Simulation summary

ordered GeSe0.75S0.25 (P-1), substitutional bismuth on the sulfur site, chemically ordered alloy | HSE06 | nearest-neighbor Bi-Ge distance (charge state +1): 2.78 Å | Bi off-site displacement, q = +1: 0.45 Å | nearest-neighbor Bi-Ge distance (charge state 0): 2.76 Å | Bi off-site displacement, q = 0: 0.17 Å | nearest-neighbor Bi-Ge distance (charge state -1): 2.75 Å | Bi off-site displacement, q = -1: 0.26 Å